DFT results

HNEt2 adsorbed on bare Rh(111), adsorbed as the whole molecule, 1.01 per square nanometre
functional: vdW-DF2
shortest bond from adsorbate N to surface Rh: 2.29 Å